hybrid DFT (HSE06) run on YAuAgIn, (110) thin film, about 10 Å thick finished: mean density of states in a window of roughly ±0.2 eV centred on EF = 0.419 states/eV per atom
DFT (LDA) run on orthorhombic Si4Ge3Sn in No. 35, neutral Ge monovacancy (next to 1 Ge, 2 Si and 1 Sn), 32-atom cell finished: theoretical energy separation between the highest filled and lowest empty states = 0.000 eV
PET-OMat-S (machine-learned potential) run on tetragonal Sn4SbAs2 in No. 121 (remark: without LO-TO splitting) finished: highest-frequency Γ mode without LO–TO splitting = 183 1/cm
r2SCAN+D3(BJ)-ATM run on tetragonal Ca2Pt3CuGa4 in No. 115, substitutional Ag on the Cu site, 1 in 4 finished: mean density of states in a window of roughly ±0.4 eV centred on EF = 0.450 states/eV per atom
DFT (r2SCAN) run on trigonal Cd8SeTe7 in No. 156, substitutional P on the Te site (site 1 of 7), 1 in 21 finished: cell parameter a = 4.569 angstrom, unit-cell parameter c = 30.02 angstrom, average of the 4 shortest interatomic distances from the doping site = 2.516 angstrom, relative change in volume per atom = -1.496 %
DFT (PBEsol) run on rhombohedral La2CoRhO6 in No. 148 finished: magnetic moment = 0.4 μ_B/atom
BEEF-vdW run on (110)-oriented tetragonal Ti4Rh5Al surface in No. 123, 6.2 Å film finished: WF = 4.4 eV
DFT (r2SCAN) run on GaAl7P8 in P3m1, neutral P vacancy (site 2 of 8), 48-atom cell finished: M_tot per cell = 1 Bohr magnetons, largest single-site spin moment (m_max) = 0.113 Bohr magnetons
r2SCAN+rVV10 run on rhombohedral Ga6AsSb5 in No. 146, substitutional Si on the Ga site (site 4 of 4), 1 in 12 finished: theoretical largest eigenvalue gap in the neighborhood of the Fermi level = 0.223 eV, theoretical energy separation between the highest filled and lowest empty states = 0.000 eV
MS2 run on orthorhombic ZrTiTaGe2 in No. 65 finished: mean density of states in a window of roughly ±0.4 eV centred on EF = 0.504 states/eV per atom
OFR2 run on MgSc2Sn2 in P4/mbm finished: mean density of states in a window of roughly ±0.2 eV centred on EF = 0.401 states/eV per atom
DFT (r2SCAN) run on (11-20)-oriented rhombohedral LuCuO2 surface in No. 166, 5.1 Å film finished: theoretical minimum vertical band gap = 2.085 eV
r2SCAN+D3(BJ)-ATM run on (001)-oriented monoclinic VSiO3 surface in No. 15, 5.0 Å film (remark: not the ground state) finished: IP = 4.5 eV
MS-B86bl run on tetragonal NpNi2Si2 in No. 139 finished: mean density of states in a window of roughly ±0.4 eV centred on EF = 1.620 states/eV per atom, largest single-site spin moment (m_max) = 3.459 Bohr magnetons
DFT (PBEsol) run on tetragonal MgCo2B2 in No. 139, substitutional Li on the Mg site, 1 in 5 finished: substitution energy E_sub = 0.6 eV
DFT (PBEsol) run on tetragonal Ti2Rh in No. 139, substitutional Sr on the Rh site, 1 in 9 finished: mean density of states in a window of roughly ±0.4 eV centred on EF = 0.862 states/eV per atom
r2SCAN+SOC run on (001)-oriented NP-LaPdSn surface, 7.9 Å film finished: mean density of states in a window of roughly ±0.2 eV centred on EF = 0.644 states/eV per atom
PBEsol+DMFT run on ZnMn2Te4 in I41/amd, Ga substituting for Zn, 1 in 4 finished: max. long-lived d moment (PM state) = 3.948 Bohr magnetons, largest unscreened (instantaneous) d-shell local moment = 4.050 Bohr magnetons
hybrid DFT (HSE06) run on orthorhombic NiSO4 in No. 63 (remark: not the ground state) finished: theoretical largest eigenvalue gap in the neighborhood of the Fermi level = 4.730 eV, theoretical energy separation between the highest filled and lowest empty states = 4.730 eV, largest single-site spin moment (m_max) = 1.786 Bohr magnetons [experiment: ordered moment = 2.1 μB (CrVO4 type, for Ni, neutron diffraction)]
PET-OMat-S (machine-learned potential) run on tetragonal Sr4Ru2CoNiSi4 in No. 121 finished: volume = 24 Å^3/atom
TM run on (100)-oriented tetragonal Li2BaAs2 surface in No. 139, 6.7 Å film (remark: doubtful: it includes the strain energy of another functional's geometry) finished: surface energy per unit area = 1.0 J m-2
r2SCAN+SOC run on (110)-oriented orthorhombic BaHfSe3 surface in No. 63, 10.0 Å film (remark: doubtful: it includes the strain energy of another functional's geometry) finished: surface energy per unit area = 0.3 J m-2
DFT (LDA) run on (100)-oriented beta-WB surface in No. 63, 9.5 Å film (remark: doubtful: it includes the strain energy of another functional's geometry) finished: surface energy per unit area = 4.3 J m-2
DFT (r2SCAN) run on tetragonal MgPt2Al in No. 123 finished: ΔEf = -1.0 eV/atom
DFT (PBEsol) run on orthorhombic Mg2Au in No. 62, neutral antisite Au on the Mg sublattice (site 1 of 2), 24-atom cell finished: mean density of states in a window of roughly ±0.4 eV centred on EF = 0.319 states/eV per atom
HLE16 run on rhombohedral Hf3S3Se2Te in No. 146, nanosheet, 1 layer (remark: doubtful) finished: electron affinity (EA) = 6.0 eV
DFT (PBEsol) run on orthorhombic Ga5Al3P8 in No. 25, neutral Al monovacancy (site 1 of 2), 32-atom cell finished: average outward movement of the atoms coordinating the defect site = -0.209 angstrom, maximum change in position of a host atom = 0.323 angstrom
r2SCAN+SOC run on Rh5Pt4 in I4/mmm (remark: doubtful: it includes the strain energy of another functional's geometry) finished: ΔEf = 0.0 eV/atom
DFT (r2SCAN) run on Ag3Sn4 in C2/m, (001) surface, 16.6 Å film finished: surface energy per unit area = 0.6 J m-2
r2SCAN+D3(BJ) run on monoclinic Cu2ZnSiS4 in No. 7, substitutional Sb on the Si site, 1 in 4 finished: M_tot per cell = 1 Bohr magnetons, largest single-site spin moment (m_max) = 0.139 Bohr magnetons
DFT (r2SCAN) run on tetragonal YTiNbIr2 in No. 119 finished: ΔEf = -0.8 eV/atom
BEEF-vdW run on (110)-oriented cubic Hf2RuRh surface in No. 225, 6.8 Å film (remark: doubtful: it includes the strain energy of another functional's geometry) finished: surface energy per unit area = 1.9 J m-2